Simulation summary

ScCa₂TaO₆ (space group Fm-3m, no. 225), on the lattice of ScPb2TaO6 by GGA-PBEsol (remark: doubtful) -> directionally averaged hole effective mass (harmonic mean) 1.293 m₀
tellurite (tellurium(IV) oxide), at 8 GPa by vdW-DF2 -> directionally averaged hole effective mass (harmonic mean) 0.816 m₀
K2NiF4-type distrontium titanate, +1.5% uniaxial strain along [110] by GGA-PBEsol (remark: doubtful) -> directionally averaged hole effective mass (harmonic mean) 1.476 m₀
Sr₂GeO₂Te₂ (space group C2/m, no. 12), at 1.5 GPa by MGGAC -> directionally averaged hole effective mass (harmonic mean) 0.417 m₀
BeZn₃S₂Se₂ (space group R3m, no. 160) by GGA-PBEsol -> directionally averaged hole effective mass (harmonic mean) 0.361 m₀, VRH shear modulus G 35.34 GPa, Young's modulus (Voigt–Reuss–Hill average) 91.61 GPa, elastic constant C11 127.7 GPa, elastic constant C12 49.73 GPa
KLiNb₂S₆ (space group R3, no. 146), +3% biaxial strain in the (10-10) plane, other dimensions held by GGA-PBEsol -> directionally averaged hole effective mass (harmonic mean) 0.706 m₀, strain energy Es 6.818 meV/atom, mean in-plane stress σ∥ (positive = tensile) 1.448 GPa
NaBaLaBr6 (space group P3), +1% biaxial strain in the (0001) plane by r²SCAN+D4 (remark: doubtful) -> directionally averaged hole effective mass (harmonic mean) 1.956 m₀
K₂CdSiSe₄ (space group I-42m, no. 121) by MS0 -> directionally averaged hole effective mass (harmonic mean) 1.378 m₀
CdPbHg₄Se₂Te₄ (space group C2, no. 5) by r²SCAN+rVV10 -> directionally averaged hole effective mass (harmonic mean) 0.538 m₀
trigonal Se (space group P3121), +4.5% uniaxial strain along [11-20], other dimensions held by rev-vdW-DF2 -> directionally averaged hole effective mass (harmonic mean) 0.263 m₀, strain energy Es 4.113 meV/atom, tension-positive uniaxial stress 1.150 GPa [experiment: unstrained Se (trigonal, P3121): hole mass 1.4 m_e (density-of-states)]
Bi₃Se₃O₂ (space group I4/mmm, no. 139) by rev-vdW-DF2 (remark: doubtful: the gap is so narrow that the bands may be inverted) -> directionally averaged hole effective mass (harmonic mean) 0.774 m₀
C₆H₁₇SbN₂O₅ (space group P-1, no. 2), on the lattice of C6H17AsN2O5 by HSE06+D3 (remark: doubtful) -> directionally averaged hole effective mass (harmonic mean) 7.180 m₀
C₂H₈CdI₂N₄Se₂ (space group P2₁/c, no. 14) by rVV10 -> directionally averaged hole effective mass (harmonic mean) 2.389 m₀
Ca3BeN2O (space group P4/mmm) by r²SCAN -> directionally averaged hole effective mass (harmonic mean) 0.753 m₀, VRH shear modulus G 51.08 GPa, Young's modulus (Voigt–Reuss–Hill average) 130.8 GPa, elastic constant C11 193.7 GPa, elastic constant C12 42.52 GPa
low cristobalite (silicon(IV) oxide), +4.5% shear strain between [001] and [100] by GGA-PBEsol (remark: doubtful: two programs disagree under PBEsol) -> directionally averaged hole effective mass (harmonic mean) 1.839 m₀
barium lithium orthosilicate (Li₂BaSiO₄) (space group I-42m, no. 121), +2% biaxial strain in the (100) plane, other dimensions held by GGA-PBEsol -> directionally averaged hole effective mass (harmonic mean) 1.272 m₀, median optical transition energy 10.14 eV, strain energy Es 4.981 meV/atom, mean in-plane stress σ∥ (positive = tensile) 3.522 GPa
KSrAs (space group P4/nmm, no. 129), on the lattice of KSrSb by LAK -> directionally averaged hole effective mass (harmonic mean) 1.243 m₀, median optical transition energy 3.388 eV
K₅AgO₂Te (space group P4/mmm, no. 123) by AM05 -> directionally averaged hole effective mass (harmonic mean) 1.919 m₀
SiH4 (space group I-43m), -1.6% biaxial strain in the (111) plane by LDA -> directionally averaged hole effective mass (harmonic mean) 0.862 m₀, strain energy Es 0.747 meV/atom, mean in-plane stress σ∥ (positive = tensile) -0.455 GPa
ordered Ge₀.₅Si₀.₅O₂ (space group Fdd2, no. 43) by GGA-PBEsol -> directionally averaged hole effective mass (harmonic mean) 2.770 m₀
Ca2MnI6 (space group P-31m) by rev-vdW-DF2 (remark: doubtful) -> directionally averaged hole effective mass (harmonic mean) 1.040 m₀
Sn2S3Se (space group C2/m), +1% biaxial strain in the (001) plane by r²SCAN+D3(BJ) (remark: doubtful) -> directionally averaged hole effective mass (harmonic mean) 0.797 m₀
GaAl₂N₃ (space group Amm2, no. 38) by GGA-PBEsol -> directionally averaged hole effective mass (harmonic mean) 0.486 m₀
CaLi₄As₂ (space group C2/m, no. 12), on the lattice of CaLi4P2 by r²SCAN -> directionally averaged hole effective mass (harmonic mean) 0.373 m₀
Pb₅S₂Se₂Te (space group R3m, no. 160) by mTASK -> directionally averaged hole effective mass (harmonic mean) 0.181 m₀
BeMg₂Se₂Te (space group P3m1, no. 156) by LDA -> directionally averaged hole effective mass (harmonic mean) 0.396 m₀
C₇H₅Br₂NO₂ (space group P-1, no. 2), at 1 GPa by PBEsol+D3 -> directionally averaged hole effective mass (harmonic mean) 2.713 m₀
K₂ScInO₄ (space group P-6m2, no. 187), +2% biaxial strain in the (0001) plane, other dimensions held by r²SCAN (remark: doubtful) -> directionally averaged hole effective mass (harmonic mean) 1.318 m₀
BaCaSnO₄ (space group Cmc2₁, no. 36) by GAM (remark: doubtful) -> directionally averaged hole effective mass (harmonic mean) 2.335 m₀
krypton (Kr) (space group P6₃/mmc, no. 194) by OFR2 (remark: doubtful) -> directionally averaged hole effective mass (harmonic mean) 3.365 m₀
ordered Zr₀.₇₅Ti₀.₂₅S₂ (space group P-43m, no. 215) by r²SCAN-L (remark: doubtful) -> directionally averaged hole effective mass (harmonic mean) 0.836 m₀
21H-SiC (space group P3m1), +2% biaxial strain in the (0001) plane, other dimensions held by r²SCAN -> directionally averaged hole effective mass (harmonic mean) 0.548 m₀, strain energy Es 15.55 meV/atom, mean in-plane stress σ∥ (positive = tensile) 11.54 GPa [experiment: unstrained SiC (phase not stated): hole mass 1 m_e (mean value)]